{"formula": "Al5 In3 N8", "sg": "No. 156", "case": "+1.5% uniaxial strain along [0001]", "xc": "PBEsol", "hole mass (harmonic mean over directions) [m_e]": 0.525, "energy relative to the unstrained cell [meV/atom]": 2.366, "uniaxial stress, positive in tension [GPa]": 4.262}
{"formula": "O4 Sn1 W1", "sg": "No. 52", "case": "+2.4% biaxial strain in the (010) plane", "xc": "r²SCAN+rVV10", "remark": "doubtful", "hole mass (harmonic mean over directions) [m_e]": 2.570}